{"formula": "InGaZnO4 in a low-density amorphous state at 4.75 g/cm³", "case": "O atom (bonded to 1 In and 2 Ga; 3.82 Å from the defect) at an O vacancy holding one H (charge -1; as H on metal; the missing O was bonded to 2 In and 1 Zn; nearest metals Zn at 1.8 Å, In at 2.3 Å, In at 2.3 Å, Ga at 3.2 Å and Ga at 3.7 Å)", "xc": "LAK on r²SCAN geometries", "remark": "such values missed their lab check; a learned potential made the glass; metals trap two of the electrons, and in HSE06 such forms are almost never as stable as charge +1", "oxygen-17 quadrupolar coupling C_Q [MHz]": 5.04}